Calculated properties

1. ZnMnGa$_{4}$Se$_{8}$ (zinc manganese gallium selenide) [P$\bar{4}$]: r²SCAN+rVV10 and HSE06 (remark: signs depend on the cell's orientation) piezoelectric constant e$_{14}$ 0.07 C/m², piezoelectric constant e$_{15}$ 0.02 C/m², piezoelectric constant e$_{31}$ 0.00 C/m², piezoelectric constant e$_{36}$ 0.11 C/m²
2. ULa$_{3}$O$_{6}$Cl$_{3}$ [P6$_{3}$/m], temperature: 600 K: DFT (r2SCAN) median MFP of heat-carrying phonons 6.4 nm, median velocity of the phonons responsible for heat conduction 2.2 km s⁻¹, τ$_{median}$ of heat-conducting phonons 2.8 ps
3. Na$_{2}$MgCl$_{4}$ (sodium magnesium chloride) [Pbam]: DFT (r2SCAN) Mg–Cl nearest-neighbor distance 2.47 angstrom, Na–Cl nearest-neighbor distance 2.78 angstrom
4. YS$_{2}$ (yttrium sulfide) [C2/m], electrons: r²SCAN+SOC Seebeck coefficient at 900 K and a carrier concentration of 1e+18 cm⁻³ -637 μV/K, Seebeck coefficient at 900 K and a carrier concentration of 1e+19 cm⁻³ -440 μV/K, Seebeck coefficient at 900 K and a carrier concentration of 1e+20 cm⁻³ -262 μV/K, Seebeck coefficient at 900 K and a carrier concentration of 1e+21 cm⁻³ -146 μV/K
5. hexagonal YO$_{3}$H$_{3}$: DFT (r2SCAN) E above hull 0.0 meV atom⁻¹, energy of cohesion 4.91 eV/atom, ρ$_{calc}$ 3.85 g/cm^3; vs experiment: density 3.81 g/cm³ (hexagonal)
6. Gd$_{5}$As$_{2}$O$_{10}$I [C2/m], temperature: 300 K: DFT (r2SCAN) median MFP of heat-carrying phonons 14 nm, median velocity of the phonons responsible for heat conduction 2.3 km s⁻¹, τ$_{median}$ of heat-conducting phonons 6.0 ps
7. RbUBr$_{6}$ (rubidium uranium bromide) [R$\bar{3}$]: r²SCAN+rVV10 highest phonon frequency ω$_{max}$ 230 cm⁻¹, highest longitudinal-optic mode frequency at the Brillouin zone centre 229 cm⁻¹, mean phonon frequency 94 cm⁻¹, Θ$_{D}$ from the first moment of the phonon DOS 180 K, largest phonon band gap 74 cm⁻¹, energy of zero-point lattice vibrations 17.5 meV atom⁻¹
8. Sr$_{2}$FeAl$_{3}$O$_{8}$ (strontium iron aluminum oxide) [P2$_{1}$]: r²SCAN+U and HSE06 C44 47.6 GPa, C55 54.1 GPa, C66 36.7 GPa, C15 6.5 GPa, C25 -2.6 GPa, C35 0.7 GPa
9. NaPO$_{3}$NH$_{3}$ [P6$_{3}$]: DFT (r2SCAN) (remark: without LO-TO splitting) highest optical phonon frequency at Γ 3085 cm⁻¹
10. FeEuTeO$_{6}$ [P$\bar{3}$1c], temperature: 600 K: r²SCAN+U phonon frequency at 50% of cumulative κ$_{lat}$ (grain size 100 nm) 74 cm⁻¹, phonon frequency at 90% of cumulative κ$_{lat}$ (grain size 100 nm) 297 cm⁻¹
11. Na$_{2}$ZnSn$_{2}$S$_{6}$ (sodium zinc tin sulfide) [Fdd2]: r²SCAN+rVV10 and r²SCAN C11 59.7 GPa, C12 16.8 GPa, C13 23.4 GPa, C22 47.7 GPa, C23 16.4 GPa, C33 38.8 GPa
12. CoAuF6 [P-1], at 300 K: r²SCAN+U+rVV10 median heat-carrier speed in the least thermally conductive direction 1.8 km s⁻¹, median lifetime of the phonons responsible for heat conduction along the hardest heat-flow direction 7.6 ps